{"formula": "Ca2OsO6", "sg": "P-3", "xc": "MS0", "formation energy per atom [eV per atom]": -1.94}
{"formula": "MgCuTeF", "sg": "P4/nmm", "xc": "PET-MAD-S 1.6 (machine-learned potential)", "formation energy per atom [eV per atom]": -1.47}
{"formula": "ordered Ru3Zn2Si0.5Ge0.5", "sg": "C2/m", "xc": "r2SCAN+SOC", "formation energy per atom [eV per atom]": -0.14}
{"formula": "MgTiZn", "sg": "P4/nmm", "xc": "HSE06", "formation energy per atom [eV per atom]": -0.08}
{"formula": "Ca2TlInBr5Cl", "sg": "P1", "xc": "r2SCAN", "formation energy per atom [eV per atom]": -1.87}
{"formula": "ordered In0.5Ga0.5P0.5Sb0.5", "sg": "Pmm2", "xc": "PBEsol", "formation energy per atom [eV per atom]": -0.12}
{"formula": "Sc2HfInC", "sg": "P4/mmm", "xc": "PET-OMAD-S (machine-learned potential)", "formation energy per atom [eV per atom]": -0.68}
{"formula": "Al3GaS4Te2", "sg": "Cm", "xc": "r2SCAN", "formation energy per atom [eV per atom]": -0.97}
{"formula": "LiClF2", "sg": "P6_3/mmc", "xc": "GAM", "formation energy per atom [eV per atom]": -1.60}
{"formula": "La2NBi", "sg": "P4/nmm", "xc": "r2SCAN", "formation energy per atom [eV per atom]": -1.50}
{"formula": "SnB2O3F2", "sg": "P31m", "xc": "rVV10", "formation energy per atom [eV per atom]": -2.48}
{"formula": "AlSbAs2", "sg": "Cm", "xc": "HSE06", "remark": "doubtful: it includes the strain energy of another functional's geometry", "formation energy per atom [eV per atom]": -0.11}
{"formula": "Y3ZnAl2", "sg": "P4/mmm", "xc": "AM05", "formation energy per atom [eV per atom]": -0.40}
{"formula": "ordered HgSn0.5Ge0.5AsP", "sg": "C2", "xc": "HSE06", "formation energy per atom [eV per atom]": -0.02}
{"formula": "orthorhombic perovskite scandium aluminate", "xc": "HSE06", "formation energy per atom [eV per atom]": -3.43}
{"formula": "La2PdGa", "sg": "P4/mmm", "xc": "PET-OMat-S (machine-learned potential)", "formation energy per atom [eV per atom]": -0.65}
{"formula": "In4Al3P6As", "sg": "R3m", "xc": "r2SCAN", "formation energy per atom [eV per atom]": -0.50}
{"formula": "Ba2MgAu", "sg": "P3m1", "xc": "MACE-MPA-0 (machine-learned potential)", "formation energy per atom [eV per atom]": -0.36}
{"formula": "RbTaOI3Br", "sg": "P1", "xc": "PBEsol", "remark": "doubtful: it includes the strain energy of another functional's geometry", "formation energy per atom [eV per atom]": -1.50}
{"formula": "PtSnSb", "sg": "Pmn21", "xc": "LDA", "remark": "doubtful: it includes the strain energy of another functional's geometry", "formation energy per atom [eV per atom]": -0.47}
{"formula": "CaMgTe2", "sg": "R-3m", "xc": "PET-OMAD-S (machine-learned potential)", "formation energy per atom [eV per atom]": -1.24}
{"formula": "VPtSi", "sg": "Pnma", "xc": "PBEsol", "remark": "not the ground state", "formation energy per atom [eV per atom]": -0.69}
{"formula": "V4Mo2N3", "sg": "C2", "xc": "PET-OMat-S (machine-learned potential)", "formation energy per atom [eV per atom]": -0.80}
{"formula": "SrGeTeO6", "sg": "P312", "xc": "PBEsol", "formation energy per atom [eV per atom]": -1.89}
{"formula": "Zn2LaS3", "sg": "P-3m1", "xc": "r2SCAN+SOC", "formation energy per atom [eV per atom]": -1.15}
{"formula": "TiVGe", "sg": "P4/nmm", "xc": "PET-OMat-S (machine-learned potential)", "formation energy per atom [eV per atom]": -0.57}
{"formula": "Ag2ZnSiS4", "sg": "I-42m", "xc": "MACE-MPA-0 (machine-learned potential)", "formation energy per atom [eV per atom]": -0.47}
{"formula": "GeS2", "sg": "Pa-3", "xc": "optB88-vdW", "remark": "doubtful: it includes the strain energy of another functional's geometry", "formation energy per atom [eV per atom]": -0.08, "experiment": "GeS2 (phase not stated): formation enthalpy -125.4 kJ/mol (298 K)"}
{"formula": "SnWS2Te2", "sg": "P-6m2", "xc": "HSE06", "remark": "doubtful: it includes the strain energy of another functional's geometry", "formation energy per atom [eV per atom]": -0.12}
{"formula": "Ca3PCl3", "sg": "Pm-3m", "xc": "RPA@r2SCAN", "formation energy per atom [eV per atom]": -2.28}
{"formula": "ZnSnO3", "sg": "C2/m", "xc": "vdW-DF-cx", "remark": "doubtful: it includes the strain energy of another functional's geometry", "formation energy per atom [eV per atom]": -1.64}
{"formula": "YMn2O6", "sg": "P-31m", "xc": "BEEF-vdW", "formation energy per atom [eV per atom]": -2.21}